First-principles data

| formula | space group | theory | CBM effective mass [m_0] |
|---|---|---|---|
| triclinic C14H12Br2N8O4Pd | P-1, no. 2 | r2SCAN+rVV10 | 3.40 |
| monoclinic Sr6Sb3P | P21/c, no. 14 | r2SCAN+rVV10 | 0.25 |
| tetragonal MnBa2Se2F2 | P-4m2, no. 115 | r2SCAN | 0.84 |
| tetragonal Hg3Tl10Cl16 | I4/m, no. 87 | r2SCAN+rVV10 | 1.20 |
| C2H6ClN3OS | P21/c | r2SCAN+rVV10 | 5.70 |
| monoclinic C10H10N12O2Zn | P21/c, no. 14 | r2SCAN+rVV10 | 4.30 |
| triclinic Re4Xe3O10F14 | P-1, no. 2 | r2SCAN+rVV10 | 12.00 |
| monoclinic MnN2Br2 | C2/m, no. 12 | r2SCAN+rVV10 | 5.50 |